Computed values

r²SCAN+D3(BJ)-ATM predicts that Rb2VF2Cl4 (110) [C2/m] (t_film = 22.4 Å) has a maximum spin magnetic moment on a single atom of 0.800 μ_B.
mBEEF gives PtTa2Se6 [C2/m] (remark: doubtful: it includes the strain energy of another functional's geometry) a heat of formation of -0.63 eV per atom.
HSE06 hybrid DFT gives a Ti atom occupying a Ta lattice site in GdTaO4 [P2/c] (substitution level 1/4) a calculated max. energy gap near E_F of 4.551 eV, a calculated gap between the highest occupied and lowest unoccupied levels of 0.000 eV, a total spin magnetic moment of the cell of 27 μ_B and a maximum spin magnetic moment on a single atom of 6.843 μ_B.
optB88-vdW gives a neutral La vacancy defect in LaPdGeP [P4/nmm] (32 atoms/cell) a density of states within about 0.4 eV of the Fermi energy of 0.511 states/eV per atom.
optB88-vdW gives Mg2Y3Au3Zn (010) [Amm2] (t_film = 6.5 Å) a work function Φ of 2.86 eV.
r2SCAN meta-GGA gives a Rh atom occupying a Si lattice site in L12 Ni3Si (substitution level 1/8) (remark: doubtful: it includes the strain energy of another functional's geometry) a substitution energy E_sub of 2.87 eV.
HSE06 hybrid DFT gives YSc4AlN6 (100) [C2/m] (t_film = 4.7 Å) a work function Φ of 3.04 eV.
LAK gives CsHg2TlTe4 [I222] a median optical transition energy of 3.378 eV.
TM predicts that InGaAlSb3 (010) [Amm2] (t_film = 8.7 Å) (remark: doubtful: it includes the strain energy of another functional's geometry) has a surface energy of 0.60 J m⁻².
HISS gives Se substituting for Te (site 2 of 2) in Cu2CdSnSTe3 [Cm] (1 in 12) (remark: doubtful) a calculated max. energy gap near E_F of 1.202 eV.
DFT (PBEsol) gives MgHgZn2S4 (11-20) [R3m] (t_film = 9.8 Å) a surface energy of 0.39 J m⁻².
HSE06 hybrid DFT predicts that FrCdI3 (001) [C2/m] (t_film = 12.2 Å) has a calculated direct gap E_g,dir of 4.123 eV.